Calculations on a surface O atom (bonded to H and 5 Mg; donating an H bond to Cl; 0.1 Å above the adsorbate-free surface's top heavy atom) beside reacted HCl (split into Cl (on Mg) and H (on O)) on clean MgO(100) (coverage 0.71 per nm²) with r2SCAN+rVV10 (remark: other products may be lower) yield a bond length O-H of 1.01 Å, a shortest bond length O-Mg of 2.09 Å, a longest bond length O-Mg of 2.35 Å and a hydrogen-bond length from H to its acceptor (donated to Cl) of 1.92 Å. With r2SCAN+rVV10, we obtain for SiH3Cl on am-HfO2 with a surface OH concentration of 6.7×10¹⁴ cm⁻² (coverage 0.84 per nm², intact) (remark: one small patch, and a learned potential made the glass; at best metastable, as a reacted form is lower in r2SCAN+rVV10) a deformation energy of the surface of 0.61 eV, a deformation energy of the adsorbate of 1.31 eV, an interaction energy of the deformed adsorbate and surface of -2.58 eV, a nonlocal dispersion term of the adsorption energy of -0.38 eV, a zero-point energy change on adsorption of 0.10 eV and a highest harmonic wavenumber of the adsorbate of 2338 cm-1. With RPBE//r2SCAN+rVV10, we obtain for the reaction In* + 3 F* + Si(CH3)3(OCH3)(g) → In vacancy + InF2(OCH3)(g) + SiF(CH3)3(g) at a top In atom (originally bonded to 3 O and 3 F) on fluorinated bixbyite In2O3(111), with 3.4 F per nm² (1.78 nm² cell) (remark: r2SCAN+rVV10 missed its lab check on which materials etch) an overall reaction energy per atom removed of 3.57 eV. With PBE0-D3(BJ), we obtain for gaseous MoCl(NH2)4 a dipole moment of 3.89 D, a HOMO energy of -6.49 eV, a calculated HOMO-LUMO gap of 4.20 eV, a zero-point energy of 273.9 kJ/mol, a standard entropy at 298 K of 412 J/(mol K) and a harmonic wavenumber of the strongest infrared band of 575 cm-1. Calculations on the gas-phase reaction GaH2(OEt) → GaH2(OH) + C2H4 with r2SCAN-D4//PBE0-D3(BJ) (remark: not checked against measurements) yield an activation enthalpy at 298 K (one step) of 244.1 kJ/mol. Calculations on the conversion of adsorbed MoO(C2H5)F3 and adsorbed hydrogen into adsorbed MoOF3 and adsorbed C2H6 on Mo(110) with RPBE//rev-vdW-DF2 (remark: this method puts whole depositions too far uphill) yield a reaction energy (each species adsorbed separately) of -0.48 eV. With r2SCAN+rVV10, we obtain for Mo_4 cluster adsorbed on Ir(111) (unreacted with the surface) (remark: this method missed its lab check; rests on an intact structure that is metastable against reacting with the surface) an energy of the heaped or upright form less the flat-lying form of 1.61 eV. With RPBE//rev-vdW-DF2, we obtain for the fragmentation of adsorbed CCHCHCHCHC into CHCHCHC and CHC adspecies on Si-terminated Mo3Si(110) (remark: not checked against measurements) a reaction energy (each species adsorbed separately) of 0.22 eV.